bare W(110), surface W atom (bonded to H and 10 W; level with the adsorbate-free surface's top heavy atom; one of 2 alike) beside reacted BuSH (split into C4H9S (on W) and H (on W)), coverage 0.88 per nm²; r2SCAN+rVV10 (remark: other products may be lower); bond length W-H: 1.92 Å; shortest bond length W-W: 2.68 Å; longest bond length W-W: 3.17 Å